DFT results

Calculations on the Cr 2p core level of CrNbGe (P-62m) (reference: chromium, in space group 229) with DFT (r2SCAN) yield a core-level binding energy referenced to the Fermi level of 573.16 eV, a BE shift of -1.10 eV, an initial-state term of the binding energy shift ΔEB of -1.05 eV and a relaxation contribution to the binding energy shift of -0.04 eV.

With DFT (r2SCAN), we obtain for the Ni 2p core level of NiCo₇Si₁₆ (Fm-3m) (reference: NiAl, in space group 221) a core-level binding energy referenced to the Fermi level of 853.82 eV, a BE shift of 1.02 eV, an initial-state term of the binding energy shift ΔEB of 0.84 eV and a relaxation contribution to the binding energy shift of 0.19 eV.

With DFT (r2SCAN), we obtain for the Ir 4f core level of La3MgIr2 (Ibam) (reference: iridium, in space group 225) a core-level binding energy referenced to the Fermi level of 59.70 eV, a BE shift of -1.10 eV, an initial-state term of the binding energy shift ΔEB of -1.47 eV and a relaxation contribution to the binding energy shift of 0.38 eV.

With DFT (r2SCAN), we obtain for the N 1s core level of Ta₇AlN₈ (Fm-3m) (reference: TiN, in space group 225) a core-level binding energy referenced to the Fermi level of 398.00 eV, a BE shift of 0.83 eV, an initial-state term of the binding energy shift ΔEB of 0.80 eV and a relaxation contribution to the binding energy shift of 0.03 eV.